First-principles data

compound; symmetry; case; method; remark; equilibrium charge state q at the dislocation core for E_F = E_VBM + E_g/2 [e]; ground-state charge of the defect in bulk material away from the dislocation, E_F at the middle of the band gap [e]; charge transition level ε(0/-1) at the dislocation core, relative to the bulk VBM [eV]; charge transition level ε(-1/-2) at the dislocation core, relative to the bulk VBM [eV]; charge transition level ε(+2/+1) in the bulk, relative to the VBM [eV]; charge transition level ε(+1/0) in the bulk, relative to the VBM [eV]
Si; Fd3̄m, cubic; Pt dopant on the Si lattice site at the Shockley partial with 90° between its line and Burgers vector, Burgers vector 1/6⟨112⟩, line along ⟨110⟩, glide plane (111), core structure: glide set, with the double-period reconstruction, one defect per 15.4 Å of line; HSE06 on r2SCAN geometries; not checked against measurements; 0.00; 0.00; 0.83; 0.91; 0.07; 0.35